Computed values

r²SCAN gives CuMn2Cr (Fm-3m, cubic) a DOS within ~0.2 eV of E_F of 0.843 states/eV per atom, a Fermi-surface average of v_F of 2.831 10⁵ m/s, a spin polarization near the Fermi level of -42.29 % and a maximum site-projected spin moment of 3.898 μB.

PBEsol gives Cd3SeTe2 (P-3m1, trigonal) a DOS within ~0.2 eV of E_F of 0.385 states/eV per atom.

r²SCAN predicts that InZnCe (P6_3/mmc, hexagonal) ((11-20) in-plane biaxial strain of +2.25%) (remark: doubtful: it relaxed to a cell whose proportions differ from the given one's by over 8%) has a DOS within ~0.2 eV of E_F of 2.530 states/eV per atom, a spin polarization near the Fermi level of 82.51 %, a maximum site-projected spin moment of 0.838 μB, an energy difference ΔE with respect to the unstrained lattice of 8.146 meV atom⁻¹ and an average in-plane stress (σ_xx + σ_yy)/2 (tensile > 0) of 2.553 GPa.

LAK predicts that Pt4Ba2GeSb3 (P-4m2, tetragonal) ((110) in-plane biaxial strain of +2.4%) (remark: doubtful) has a DOS within ~0.2 eV of E_F of 0.534 states/eV per atom.

optB86b-vdW gives SrIr2P2 (I4/mmm) a DOS within ~0.2 eV of E_F of 0.395 states/eV per atom.

SCAN gives Ga3InBAs5 (R3m, rhombohedral) (2 GPa) a DOS within ~0.2 eV of E_F of 0.026 states/eV per atom.

HSE06 gives Sc4CGa2 (I4/mmm, tetragonal) (lattice parameters set to Y4CGa2 values) (remark: doubtful: the average over energy may be far from the value at the Fermi level itself, and can even change the other way) a DOS within ~0.2 eV of E_F of 0.170 states/eV per atom.

HISS gives VZrHf2N4 (Pmmm, orthorhombic) (3 GPa) a DOS within ~0.2 eV of E_F of 0.200 states/eV per atom, a spin polarization near the Fermi level of 3.20 % and a maximum site-projected spin moment of 2.224 μB.

r²SCAN predicts that L12 TaCo3 (Pm-3m) has a DOS within ~0.2 eV of E_F of 0.712 states/eV per atom, a Fermi-surface average of v_F of 2.988 10⁵ m/s, a G_H of 154.5 GPa, a Hill-averaged Young's modulus of 389.1 GPa, a c11 of 422.0 GPa and a c12 of 193.0 GPa.

LDA predicts that tantalum monoboride (Fm-3m, cubic) (lattice parameters set to TaC values) has a DOS within ~0.2 eV of E_F of 0.175 states/eV per atom and a Fermi-surface average of v_F of 6.699 10⁵ m/s.

r²SCAN gives Al4GaIr5 (P4/mmm, tetragonal) (lattice parameters set to Co5GaAl4 values) a DOS within ~0.2 eV of E_F of 0.178 states/eV per atom, a G_H of 220.9 GPa, a Hill-averaged Young's modulus of 581.4 GPa, a c11 of 766.2 GPa, a c12 of 405.3 GPa and a c13 of 406.5 GPa.

PBEsol predicts that GaMoO4 (Cmmm, orthorhombic) has a DOS within ~0.2 eV of E_F of 0.245 states/eV per atom, a G_H of 111.4 GPa, a Hill-averaged Young's modulus of 287.4 GPa, a ν (Hill average) of 0.290, an aggregate compressional wave velocity V_P of 7.862 km s⁻¹ and an aggregate shear-wave velocity V_S of 4.279 km s⁻¹.

WC gives titanium digermanide (P6_222, hexagonal) a DOS within ~0.2 eV of E_F of 0.469 states/eV per atom.

HSE06 gives Y3Si2C2 (I4/mmm, tetragonal) (lattice parameters set to U3Si2C2 values) (remark: doubtful: it relaxed to a cell whose proportions differ from the given one's by over 8%) a DOS within ~0.2 eV of E_F of 0.489 states/eV per atom.

r²SCAN predicts that VGe2 (I4/mmm) has a DOS within ~0.2 eV of E_F of 0.410 states/eV per atom, a Fermi-surface average of v_F of 5.156 10⁵ m/s, a G_H of 114.5 GPa, a Hill-averaged Young's modulus of 271.8 GPa, a c11 of 231.2 GPa and a c12 of 121.8 GPa.

r²SCAN predicts that Ga4InCu2 (C2/m, monoclinic) ((100) in-plane biaxial strain of -3%) has a DOS within ~0.2 eV of E_F of 0.301 states/eV per atom and an average in-plane stress (σ_xx + σ_yy)/2 (tensile > 0) of -3.739 GPa.

LAK predicts that Ti2V2C3 (R3m) (-1% biaxial strain in the (0001) plane) has a DOS within ~0.2 eV of E_F of 0.390 states/eV per atom.

PBEsol+SOC predicts that Rh2CrCa (P4/mmm, tetragonal) (6 GPa) has a DOS within ~0.2 eV of E_F of 0.791 states/eV per atom, a maximum site-projected spin moment of 1.815 μB and a max. abs. orbital moment on a single atom of 0.026 μB.

r2SCAN+D3(BJ)-ATM gives Ag5Pd4 (Immm, orthorhombic) ((100) in-plane biaxial strain of -1.5%) a DOS within ~0.2 eV of E_F of 0.351 states/eV per atom.

r²SCAN predicts that Ti6Zn2C (Fm-3m) has a DOS within ~0.2 eV of E_F of 1.464 states/eV per atom.

LDA gives Mo3Rh (Pm-3n) (+1.5% biaxial strain in the (110) plane) a DOS within ~0.2 eV of E_F of 1.332 states/eV per atom.

HSE06 predicts that MnCaPH (P6_3mc, hexagonal) (remark: not the ground state) has a DOS within ~0.2 eV of E_F of 0.205 states/eV per atom, a spin polarization near the Fermi level of -55.93 % and a maximum site-projected spin moment of 4.232 μB.

PBEsol gives RuCaSi3 (Cmmm, orthorhombic) a DOS within ~0.2 eV of E_F of 0.468 states/eV per atom, a G_H of 51.30 GPa, a Hill-averaged Young's modulus of 132.6 GPa, a ν (Hill average) of 0.293, an aggregate compressional wave velocity V_P of 6.456 km s⁻¹ and an aggregate shear-wave velocity V_S of 3.494 km s⁻¹.

PBEsol gives Ni6CoSb (P4/mmm, tetragonal) (+1% equibiaxial strain in (110), other strain components zero) a DOS within ~0.2 eV of E_F of 1.300 states/eV per atom, a spin polarization near the Fermi level of -71.78 %, a maximum site-projected spin moment of 1.851 μB, an energy difference ΔE with respect to the unstrained lattice of 3.077 meV atom⁻¹ and an average in-plane stress (σ_xx + σ_yy)/2 (tensile > 0) of 4.398 GPa.

MS-B86bl gives InPt6Mn (P4/mmm, tetragonal) a DOS within ~0.2 eV of E_F of 0.772 states/eV per atom, a spin polarization near the Fermi level of 16.74 % and a maximum site-projected spin moment of 3.915 μB.

rev-vdW-DF2 gives ReW2S4Se2 (Cm, monoclinic) a DOS within ~0.2 eV of E_F of 0.470 states/eV per atom.

HSE06 predicts that Pt2BaAs (I-42d, tetragonal) has a DOS within ~0.2 eV of E_F of 0.213 states/eV per atom.

r2SCAN+SOC gives SnPtY (F-43m, cubic) a DOS within ~0.2 eV of E_F of 0.950 states/eV per atom.

PBEsol+D3(BJ) gives SnCdCu2STe3 (Cm, monoclinic) a DOS within ~0.2 eV of E_F of 0.068 states/eV per atom.

TPSS predicts that GaPt5As (P4/mmm, tetragonal) has a DOS within ~0.2 eV of E_F of 0.166 states/eV per atom.

LDA gives MgHfRh4Zn2 (P4/mmm) a DOS within ~0.2 eV of E_F of 0.352 states/eV per atom.

r²SCAN predicts that Ti2Zr2Si3 (C2/m, monoclinic) has a DOS within ~0.2 eV of E_F of 0.604 states/eV per atom.